c-Si, carbon–antimony defect pair (C_i–Sb_Si), charge +2, spin 1/2, about Cs symmetry, nucleus: Si with 1 C at 1.82 Å, 2 Si at 2.33 Å and 1 Sb at 2.68 Å, 1.82 Å from the atom with the most spin by DD-PBE0 on HSE06 geometries -> net spin on the atom (in its Voronoi cell) 0.017 electrons